{"formula": "wurtzite BeS", "sg": "P63mc", "case": "(11-20) in-plane biaxial strain of +1.5%", "xc": "SCAN0", "mean atomic volume [Å3/atom]": 14.6}
{"formula": "half-Heusler GeNiZr", "sg": "F-43m", "xc": "GGA-PBEsol", "mean atomic volume [Å3/atom]": 16.4}
{"formula": "BaMgO8Si2Sr2", "sg": "P-3m1", "xc": "rigid-ion Morse (force field)", "remark": "without LO-TO splitting", "top zone-centre optical mode [cm^-1]": 935}
{"formula": "Ga3PSb2", "sg": "I-4m2", "case": "at a pressure of 0.5 GPa", "xc": "GGA-PBEsol", "mean atomic volume [Å3/atom]": 25.3}
{"formula": "Pd2Pt2Al", "sg": "C2/m", "case": "on the lattice of Ni2Pt2Al", "xc": "GGA-PBEsol", "calculated bandgap [eV]": 0.00}
{"formula": "Co2In3Ta3", "sg": "P-62m", "xc": "GGA-PBEsol", "remark": "without LO-TO splitting", "top zone-centre optical mode [cm^-1]": 202}
{"formula": "Er2O2S", "sg": "P-3m1", "xc": "HISS", "calculated bandgap [eV]": 4.19}
{"formula": "Co8N", "sg": "Fm-3m", "case": "+3% shear, axes [001] and [110]", "xc": "SevenNet-0 (machine-learned potential)", "remark": "without LO-TO splitting", "top zone-centre optical mode [cm^-1]": 479}